Calculated properties

Crystal & Symmetry & Functional & Maximum Stoner factor \\
\hline
cubic ScTc2 & Fd-3m & linear response in LDA & 0.46 \\
trigonal La2Th & P-3m1 & linear response in LDA & 0.57 \\
cubic InPb3 & Pm-3m & linear response in LDA & 0.23 \\